{"compound": "Si", "system": "complex of a substitutional S dopant and a substitutional S dopant, total magnetic moment 1 μB for q = +1 and 0 μB for q = 0", "method": "r2SCAN", "remark": "depends on the cell's size; from an extrapolated curve; such barriers missed their lab check, and real ones can be far lower", "classical barrier for electron capture at charge state +1 (configuration-coordinate diagram) [eV]": 0.24}
{"compound": "GaN", "system": "complex of a Ga vacancy defect and a Ca-for-Ga substitution, M_tot = 1 μ_B at q = -1, M_tot = 2 μ_B at q = -2, metastable state at q = -2", "method": "HSE06", "remark": "one charge is never the lowest (negative U); the pair isn't bound at some charges; such barriers missed their lab check, and real ones can be far lower", "classical barrier for electron capture at charge state -1 (configuration-coordinate diagram) [eV]": 0.20}